Calculated properties

We ran r2SCAN+rVV10 on the 180° domain wall on (010) in polar orthorhombic (Pca21) ZrO2 (with the tetragonal pattern kept and the polar layers in register, strained across the polar axis by 0% along a and -1.5% along b) (remark: not checked against measurements) and found that its areal energy density of the domain wall is 354.7 mJ/m², its Em of the whole wall for one step, with O retained in its cation tetrahedron is 26.7 mJ/m², its E_crit for rigid DW motion (0 K, O remaining in its cation tetrahedron) is 1.9 MV/cm, its change of P across the DW, with O remaining inside its cation tetrahedron is 113.4 μC/cm² and its dilation across the domain wall is 12 pm.
We ran HSE06 on r2SCAN+rVV10 geometries on the 180° domain wall on (010) in polar orthorhombic (Pca21) HfO2 (with the tetragonal pattern reversed and the polar layers in register, which is locally Pbca) (remark: not checked against measurements) and found that its areal energy density of the domain wall is -18.3 mJ/m² and its barrier for the whole domain wall to move one step, with oxygen crossing the cation plane is 269.4 mJ/m².